Simulation summary

[DFT (PBEsol)] VNbO4 (#60), Mg_V defect, 1 in every 8 substituted: substitution energy = -1.07 eV
[SevenNet-0 (machine-learned potential)] TiAu4 (C2/m), Ni substituting for Au, 1 in 24: substitution energy = 0.09 eV
[MGGAC] titanium(IV) selenide, (001)-oriented film, thickness ~8 Å, S replacing the outermost Se atoms: ionization energy = 6.00 eV
[DFT (PBEsol)] ScMn2Al5(100) (#139), d_slab = 5.9 Å (remark: doubtful): spin polarisation near the Fermi level = -14.83 %
[hybrid DFT (HSE06)] GaAl3As4 (R3m), neutral Al vacancy (site 3 of 6), 48-atom cell: calculated widest gap near the Fermi level = 1.071 eV, calculated gap between filled and empty levels = 0.000 eV; vs measured: undoped Ga0.25Al0.75As (alloy, F-43m): band gap = 2.0 eV (300 K, indirect, Schottky barrier photoresponse)
[mBEEF] RhSb3S8 (#166), isolated sheet, 1L nanosheet: work function = 5.46 eV
[MS-PBEl] Hf2TiMoN2 (#38): density of states within about 0.4 eV of the Fermi level = 0.510 states/eV per atom
[PBEsol+DMFT] Rb2NbBr4I2 (#139), neutral V_Rb defect, 36 atoms per supercell: largest lasting moment of a d shell in the paramagnet = 0.750 μB, largest instantaneous moment of a d shell = 1.658 μB
[r²SCAN+rVV10] Ba2LaNbO6 (#12), In_Nb defect, 1 in every 4 substituted: substitution energy = 8.73 eV
[r²SCAN+rVV10] Mo3ReS7Te (#6), neutral V_S defect (site 2 of 7), 24 atoms per supercell: density of states within about 0.4 eV of the Fermi level = 0.344 states/eV per atom, spin polarisation near the Fermi level = 8.74 %, net spin moment of the cell = 0.858 μB, largest spin moment on one atom = 0.285 μB
[hybrid DFT (HSE06)] MoGaO3 (C2/c) (remark: not the ground state; doubtful: the run may have ended in a false, metastable or unconverged electronic or spin state): calculated band gap = 1.98 eV
[DFT (r2SCAN)] ZrTiPd2 (P4/mmm), (110) surface, 10.8 Å film: surface energy = 1.62 J/m²
[r²SCAN+rVV10] pyrite-type SiN2, Zn_Si defect, 1 in every 16 substituted: net spin moment of the cell = 1.999 μB, largest spin moment on one atom = 0.215 μB
[HSE03] HfNiGe(110) (#216), d_slab = 8.2 Å: electron affinity = 3.83 eV
[DFT (r2SCAN)] ordered Ba0.5Ca1.5PdO3 (#5) (remark: doubtful: the cell and its end members may not have kept one structure): energy of mixing from Ba2PdO3 and Ca2PdO3 in the Immm structure = 44.56 meV/atom
[MEAM (force field)] Ca4Mg3 (#148) (remark: without LO-TO splitting): highest zone-center phonon = 235 cm⁻¹
[GFN1-xTB (tight binding)] VPd12 (#204): shear modulus (Hill average) = 32.45 GPa, Young's modulus (Hill average) = 90.47 GPa, elastic constant C11 = 195.5 GPa, elastic constant C12 = 115.5 GPa, elastic constant C44 = 28.22 GPa, Poisson's ratio (Hill average) = 0.394
[DFT (PBEsol)] CaLaRh2 (#123), neutral V_Rh defect, 32 atoms per supercell, pure elements as reference: formation energy = 0.57 eV
[SCAN+rVV10] ScNbGe(001) (#129), d_slab = 7.4 Å: density of states within about 0.2 eV of the Fermi level = 0.781 states/eV per atom
[hybrid DFT (HSE06)] pyrite-type plumbic oxide(110), d_slab = 5.7 Å: ionization energy = 7.39 eV
[PET-OMAD-S (machine-learned potential)] Ta4Cu3 (#191), neutral Cu_Ta defect (14-fold site), 28-atom simulation cell, Cu-rich chemical potentials: formation energy = 0.64 eV
[MACE-MPA-0 (machine-learned potential)] Rh4Pt5Zn (P4/mmm): shear modulus (Hill average) = 89.47 GPa, Young's modulus (Hill average) = 238.0 GPa, elastic constant C11 = 376.9 GPa, elastic constant C12 = 136.6 GPa, elastic constant C13 = 191.5 GPa, elastic constant C33 = 306.7 GPa
[rVV10] ZrVI6 (#162), Te_I defect, 1 in every 18 substituted (remark: not the ground state): substitution energy = 1.38 eV
[mBEEF] ordered Mg0.5Hg0.5Se0.75S0.25 (#6): electron effective mass = 0.16 electron masses